DFT results

## product complex of the gas-phase ligand exchange Ir(acac)(CO)2 + TiCl4 → IrCl(CO)2 + Ti(acac)Cl3, singlet; acac: acetylacetonate
ωB97X-D3(BJ) results
separation of the titanium and oxygen atoms between which the reaction forms a bond: 1.88 Å
Mayer bond index of the Ti-O bond that the reaction creates: 1.31

## aqueous-phase TS1 for cleavage of the Ti-O bond of the TiO2 cluster model Ti(OH)F2-OTi(OH)3 by H2O2, with the O-O bond of H2O2 conserved, 3 further explicit waters, etchant at 1 mol/L, a path on which the metal first binds the new group; at this point: Ti-O forms
B3LYP-D4/C-PCM results
Ti-O bond distance (bond to the leaving group): 1.884 Å
imaginary frequency (absolute value): 68 cm-1
Ti···O distance for the bond being formed: 3.161 Å
angle of the bond being formed to the leaving-group bond: 74 degrees

## the third transition state in the aqueous cleavage of the Ti-O bond of TiF3-OSi(OH)3 (a cluster model of a silicate of Ti) by H2O2 (keeping its O-O bond), 3 further explicit waters, etchant at 1 mol/L, a path on which the metal first binds the new group; at this point: H transfer
B3LYP-D4/C-PCM results
Ti-O bond distance (bond to the leaving group): 2.071 Å
imaginary frequency (absolute value): 572 cm-1

## intermediate formed during Ti–O scission of the TiO2 model cluster Ti(OH)3-OTi(OH)3 by aqueous HF, 4 further explicit waters, etchant at 1 mol/L, a path on which the metal first binds the new group; at this point: with the bond whole and a new group other than water on the metal
B3LYP-D4/C-PCM results
Ti-O bond distance (bond to the leaving group): 1.756 Å
new Ti–F bond length: 1.878 Å
angle between the newly formed bond and the leaving-group bond: 101 degrees

## TS3 for Ti–O cleavage by H2SO4 in the TiO2 cluster model Ti(OH)3-OTi(OH)3 in aqueous solution, 3 further explicit waters, etchant at 1 mol/L, its parts already together, a path on which the metal first binds the new group; at this point: Ti-O breaks
B3LYP-D4/C-PCM results
Ti-O bond distance (bond to the leaving group): 3.049 Å
imaginary frequency (absolute value): 34 cm-1